First-principles data

Ru2InBa3O9 [P6_3/mmc, #194], (10-10) surface, terminated by a half-occupied layer of Ba2In2, with O beneath by r2SCAN meta-GGA => surface energy 0.9 J/m²
K3DyAs2S8 [C2/c], (11-1) surface, ending in half a plane of K over half a plane of K, half a plane of K and S by r2SCAN+rVV10 => surface energy 0.3 J/m²
GaV2O5 [P-1], (01-1) surface, ending in Ga over half a plane of O, O and V by r2SCAN meta-GGA => surface energy 1.2 J/m²
Bi5InLa2 [Cmmm, #65], (221) surface, LaBi-terminated, with InBi3 beneath by r2SCAN+rVV10 => surface energy 0.6 J/m²
BiCuCa [P6_3/mmc, #194], (0001) surface, terminated by a half-occupied layer of Ca, with CuBi beneath by r2SCAN+rVV10 => surface energy 0.9 J/m²
AgMg2Sc [F-43m, #216], (100) surface, terminated by a half-occupied layer of ScMg, with MgAg beneath by r2SCAN meta-GGA => surface energy 1.1 J/m²
YbHCl [P4/nmm, #129], (103) surface, YbCl-terminated, with H beneath by r2SCAN meta-GGA => surface energy 0.5 J/m²
Sr3Ag4Sb4 [Immm], (100) surface, ending in Sr3Ag4Sb4 over Sr3Ag4Sb4 by r2SCAN+rVV10 => surface energy 1.0 J/m²
CsSbS2 [P2_1/c, #14], (100) surface, Sb-terminated, with S beneath by r2SCAN+rVV10 => surface energy 0.2 J/m²
In2AuZr3 [P4/mmm, #123], (100) surface, terminated by a half-occupied layer of AuIn2, with 3 Zr beneath by r2SCAN meta-GGA => surface energy 1.6 J/m²
AcCl3 [P63/m], (11-20) surface, ending in Cl over Cl by r2SCAN+rVV10 => surface energy 0.3 J/m²
IrBa2O4 [I4_1/acd, #142], (001) surface, O-terminated, with Ba beneath by r2SCAN meta-GGA => surface energy 0.4 J/m²